Calculated properties

Compound, Symmetry, Case, Method, Remark, Result
AlN, -, "Ca(Al)–H(i) complex, Cs geometry, charge q = 0", HSE06 at r²SCAN's lattice, -, bond length r(H–N) in the defect centre 1.021 Å; d(H···N) from the defect H to the closest acceptor it faces 2.111 Å
diffusion of the pair of substitutional As and a vacancy on Si sites along the Σ9 (221)[1-10] symmetric tilt grain boundary in diamond-cubic Si, -, charge 0, DD-PBE0, not checked against measurements; the saddle's electronic state is unsure, "migration barrier along [1-10] 1.42 eV; lowest-direction migration energy relative to bulk 0.31 eV; migration barrier in the easiest direction minus the bulk's, plus the segregation energy -0.21 eV"
corundum (Al2O3), -, "Re(Al) defect, lowest-energy configuration for each charge state", DD-r²SCAN, the supercell may bias an open shell's anisotropy; not checked against measurements, "change in formation energy per unit tensile biaxial strain in the (001) plane for charge state +1 with the Fermi level at the valence band maximum -140 meV/%; strain coefficient of the formation energy for uniaxial stress along [100], tension positive, charge state q = +1, E_F = VBM -50 meV/%"
amorphous In-Ga-Zn oxide (In:Ga:Zn = 2:3:1), -, "In atom (bonded to 5 O; to 6 O without the defect; 2.55 Å from the defect) at an O vacancy holding two H (charge +2; as one H on metal and a hydroxyl; the missing O was bonded to 2 In and 1 Ga; nearest metals Ga at 1.8 Å, In at 2.1 Å, In at 2.5 Å, Ga at 2.9 Å and Zn at 3.1 Å)", r²SCAN, "not checked against measurements; a learned potential made the glass; without the cell's charged background, about 0.2 eV higher per unit of positive charge; with the core hole its sign may differ", "initial-state In 1s binding energy relative to the average for indium in the defect-free film -0.04 eV; In 1s binding energy shift in the initial-state approximation, relative to the same atom without the defect 0.14 eV"
the reaction Ru(tmm)(CO)3* → Ru(CH2C(CH)CH2)(CO)3* + H* on Al-terminated RuAl(100) precovered with 22.3 Ru per nm², -, "1.61 nm² cell, tmm: trimethylenemethane", r²SCAN+rVV10//rev-vdW-DF2, the same calculation in rev-vdW-DF2 missed its lab check on clean surfaces' barriers; an adsorbed state may be short-lived; it may split as it lands; the program warned about an electronic state; the search may have missed a lower arrangement of the layer, activation barrier relative to the adsorbed reactant 0.42 eV
bare MgO(100) slab, -, "one impact of a neutral 50 eV Ar atom, θ = 0°, impact parameters 0.62 Å to the topmost O and 1.48 Å to the topmost Mg, T = 0 K, depth z positive into the slab from the highest host atom, z < 0 above it", r²SCAN molecular dynamics, "one trajectory, not a mean", potential energy change ΔV at 306.1 fs along the trajectory 23.60 eV; potential energy change ΔV at 348.1 fs along the trajectory 22.29 eV
ordered Hf0.5Zr0.5O2, "Pc, No. 7", "N(O)–Sc(Hf) complex, orthorhombic (polar), (001) planes occupied alternately by Hf and Zr, defect charge +3, O site with CN = 3, C1 local symmetry", RPBE at r²SCAN's lattice, -, ⟨d(N–O)⟩ over 2 O neighbors of the defect N 1.371 Å
A-type La2O3, -, "Fe(La) defect, charge +1, spin 3, about Cs symmetry, nucleus: O with 1 Fe at 1.91 Å and 3 La at 2.50 to 2.62 Å, 1.91 Å from the atom with the most spin", DD-PBE0 on HSE06 geometries, -, ¹⁷O isotropic hyperfine coupling constant -7.63 MHz; electron–nuclear dipolar coupling constant T for ¹⁷O (A∥ = A_iso + 2T) -0.97 MHz; ¹⁷O quadrupolar coupling constant C_Q -1.67 MHz; ∫(ρ↑ − ρ↓) dV over the atom's Voronoi cell 0.187 electrons
BeO, "P63mc, No. 186", "hexagonal wurtzite, tensile loading parallel to [2-1-10], cell otherwise free to deform", r²SCAN, -, smallest Christoffel matrix eigenvalue ρv² over all directions at 15% tensile strain 69.7 GPa; smallest Christoffel matrix eigenvalue ρv² over all directions at 20% tensile strain 35.3 GPa
gaseous BH2(NiPr2), -, name: (diisopropylamino)borane, binary-encounter-Bethe (BEB) theory on G0W0 levels//ωB97X-D3(BJ), this method missed its lab check, maximum total electron ionization cross section σ_max 22.3 Å²
"In-Ga-Zn oxide (amorphous, 1:2:1 metal atomic ratio)", -, "Ga atom (bonded to 4 O at 1.83 to 1.96 Å), defect-free quenched configuration #8", r²SCAN with semicore states, such values missed their lab check; a learned potential made the glass, ⁷¹Ga quadrupolar coupling constant C_Q -16.6 MHz
the gas-phase dissociation Cu(hfac)2 → Cu(hfac) + hfac, -, hfac: hexafluoroacetylacetonato, B2GP-PLYP-D3(BJ)//ωB97X-D3(BJ), not checked against measurements, dissociation energy at 0 K 2.84 eV
P-4m2 phase of GaAlAs2 with zinc substituted for 6.25% of its aluminum atoms (6.8×10²⁰ dopants per cm³), -, "ordered alloy, periodically repeated neutral dopants, lattice constants fixed at the undoped r2SCAN values, no SOC", TASK on r²SCAN geometries, the same calculation in HSE06 missed its lab check, calculated dopant-induced band-gap change ΔE_g between host-derived band edges -0.061 eV
gaseous AlHF2, -, name: difluorohydridoaluminium, G0W0@ωB97X-D3(BJ)//ωB97X-D3(BJ), -, "binding energy of the occupied level numbered 1 from the HOMO, degenerate sets counted once 13.4 eV"
N on O's site near the interface of amorphous Al2O3 on amorphous InGaZn4O7, -, "1.0 Å into the amorphous InGaZn4O7 from interface 1, at a site bonded to 1 Al + 2 Ga + 1 Zn", TASK, one site in one model; includes a wider rearrangement of the stack; not converged with the cell's size; the same calculation in HSE06 missed its lab check, effective correlation energy U_eff at charge state +3 1.55 eV
gaseous AuMe2(PMe3), -, name: dimethyl(trimethylphosphine)gold, binary-encounter-Bethe (BEB) theory on G0W0 levels//ωB97X-D3(BJ), not checked against measurements, "σ_ion (total, electron impact, 8 eV) 0.328 Å²; σ_ion (total, electron impact, 10 eV) 1.02 Å²; σ_ion (total, electron impact, 12 eV) 2.43 Å²; σ_ion (total, electron impact, 15 eV) 5.67 Å²; σ_ion (total, electron impact, 20 eV) 12.1 Å²; σ_ion (total, electron impact, 30 eV) 20.8 Å²"
one Ne atom on free-standing graphene with a four-atom hole (one C and its three neighbours), -, -, transition-state theory on rev-vdW-DF2 on r²SCAN+rVV10 geometries, "not checked against measurements; rough, by a factor of ten or more; no tunnelling", "log10(k/s⁻¹) for crossing the permeation barrier, per pore, from the gas at 1 bar and 25 °C -22.4; log10(k/s⁻¹) for crossing the permeation barrier, per pore, from the gas at 1 bar and 400 °C -6.5"
ferroelectric Pca2_1 Hf0.5Zr0.5O2(001) film sandwiched between Ta-terminated TaN(111) electrodes under short-circuit conditions, -, "8 cation planes thick, ordered alloy, rock-salt TaN strained to fit the film, abrupt single-domain model, polarization counted from cubic fluorite, with 1 O added for each outermost cation at its top interface, polarized toward the top interface", PBEsol with a finer k-mesh on r²SCAN+rVV10 geometries, the same calculation in HSE06 missed its lab check; an electrode reconstructed, E_C − E_F at the interface that the polarisation points away from 0.82 eV; n-type SBH (polarization into the interface) 0.62 eV; hole injection barrier at the electrode from which the polarization points away 3.23 eV; hole Schottky barrier height with polarization pointing toward the interface 3.43 eV
Si2Cl6 adsorbed on fluorinated bixbyite Y2O3(111) with 3.1 bridging F per nm², -, "coverage 0.52 per nm², reacted: split into Si2Cl5 (on O and Y) and Cl (on Y), 1 Si-Cl bond opened", HSE06-D3//r²SCAN+rVV10, not checked against measurements; other products may be lower, "ΔE_ads, reactive, from the gas phase (exothermic < 0) -5.00 eV"
"HfSSe(Se-Hf-S)/SnS2, halfway between AbC AbC and AbC BcA, HfSSe on top and its atoms listed from the bottom", -, "stacking written from the bottom layer up, anion sites capitalized, lattice mismatch fully accommodated by strain", LDA, not checked against measurements, relative stacking energy (AbC AbC taken as zero) 29.87 meV per unit cell; d_int (distance between the layers' facing atomic planes) 2.986 Å; potential step (top vacuum minus bottom vacuum) 87.3 mV
amorphous InGaZnO4 with 6.9 OH per nm², -, "those unreacted O-H bonds that were held in place (6 per cell) around the step O-SnMe3* + H2O → O-SnMe2(OH)* + CH4 (earlier: SnMe4 binds at O-H and loses Me as CH4), 1.2 nm² cell", finite-field PBEsol, "not checked against measurements; one small patch, and a learned potential made the glass; another conformer than in r2SCAN+rVV10; the product may have lower forms; each bond is taken as a local mode", "total infrared stretching intensity after the reaction step, polarised perpendicular to the surface 58 km/mol"
"In-Ga-Zn oxide (amorphous, 2:1:3 metal atomic ratio)", -, "Zn atom (bonded to 5 O; to 4 O without the defect; 2.71 Å from the defect) at interstitial H (charge +1; as a hydroxyl; nearest metals In at 2.4 Å, Zn at 2.4 Å, Zn at 2.5 Å, Zn at 2.6 Å and Zn at 2.7 Å)", r²SCAN, "not checked against measurements; a learned potential made the glass; without the cell's charged background, about 0.2 eV higher per unit of positive charge; with the core hole its sign may differ", "initial-state Zn 1s binding energy relative to the average for zinc in the defect-free film -0.23 eV; Zn 1s binding energy shift in the initial-state approximation, relative to the same atom without the defect -0.10 eV"
Pt diffusion along the coincidence interface of Ir(111) with Ti-terminated TiN(111), -, "matched at 16:13 surface cells, rotated by 13.9°, TiN strained by 0.8% and 0.8%", RPBE, the same calculation in r2SCAN missed its lab check; an idealized interface, substitutional Pt energy relative to the most stable Pt site there 0.00 eV
"SiMe3Cl adsorbed on Ge(111), with one Cl on each top Ge atom", -, "molecular adsorbate, areal density 0.80 nm⁻²", r²SCAN+rVV10, -, "adsorption-induced deformation energy of the surface 0.00 eV; adsorbate distortion energy 0.00 eV; interaction energy (E_int) of the distorted fragments, adsorbate and surface -0.30 eV; E_c^nl contribution to E_ads -0.22 eV"